{"compound": "ZrTa3C4", "space_group": "Pm-3m", "system": "neutral Ta vacancy, 32-atom cell, from the pure elements", "method": "GGA-PBEsol", "defect formation energy [eV]": 5.21}
{"compound": "SnSi₆Ge₇", "space_group": "Cm, monoclinic", "system": "neutral native Ge interstitial, 42-atom cell, μi = μi(pure element)", "method": "PET-OMat-S (machine-learned potential)", "defect formation energy [eV]": 2.47}
{"compound": "ordered AlP₀.₆As₀.₄", "space_group": "I4̄m2, tetragonal", "system": "neutral vacancy on the As sublattice, 50-atom cell, μi = μi(pure element)", "method": "TPSS", "remark": "doubtful: it includes the strain energy of another functional's geometry", "defect formation energy [eV]": 3.73}
{"compound": "Ti₃CN₂", "space_group": "P3̄m1, trigonal", "system": "neutral vacancy on the Ti sublattice (next to 6 N), 24-atom cell, μi = μi(pure element)", "method": "r²SCAN", "defect formation energy [eV]": 4.07}
{"compound": "HfN", "space_group": "I4/mmm", "system": "neutral H interstitial, under -1% of biaxial strain in the (001) plane, 32-atom cell, Hf-rich", "method": "PET-OMat-S (machine-learned potential)", "defect formation energy [eV]": 1.51}
{"compound": "L12 Ni3Fe", "space_group": "Pm-3m", "system": "neutral Ni vacancy, 32-atom cell, Fe-rich", "method": "GGA-PBE", "defect formation energy [eV]": 1.55}
{"compound": "bismuth oxyselenide (Bi₂O₂Se)", "space_group": "I4/mmm, tetragonal", "system": "neutral vacancy on the Se sublattice, 25-atom cell, μi = μi(pure element)", "method": "LDA", "remark": "doubtful: it includes the strain energy of another functional's geometry", "defect formation energy [eV]": 2.55}
{"compound": "GeSi₂O₆", "space_group": "C2, monoclinic", "system": "neutral vacancy on the Ge sublattice, 36-atom cell, μi = μi(pure element)", "method": "PBE+D3", "remark": "doubtful: it includes the strain energy of another functional's geometry", "defect formation energy [eV]": 12.45}
{"compound": "PbSi₄Ge₅", "space_group": "Cm, monoclinic", "system": "neutral Pb antisite on the Si site (site 4 of 4), 30-atom cell, μi = μi(pure element)", "method": "LAK", "remark": "doubtful: it includes the strain energy of another functional's geometry", "defect formation energy [eV]": 1.16}
{"compound": "ZnIn2S4", "space_group": "Fd-3m", "system": "neutral In-on-Zn antisite, 28-atom cell, from the pure elements", "method": "GGA-PBEsol", "remark": "doubtful: it includes the strain energy of another functional's geometry", "defect formation energy [eV]": 1.33}
{"compound": "MgZn₂S₃", "space_group": "P3m1, trigonal", "system": "neutral vacancy on the Zn sublattice (site 2 of 2), 24-atom cell, μi = μi(pure element)", "method": "SevenNet-l3i5 (machine-learned potential)", "defect formation energy [eV]": 4.30}
{"compound": "InGaAsBi", "space_group": "Pmm2", "system": "neutral Bi vacancy, under +2.4% of biaxial strain in the (100) plane ({100} on the underlying tetragonal axes), 32-atom cell, from the pure elements", "method": "GGA-PBE", "defect formation energy [eV]": 1.14}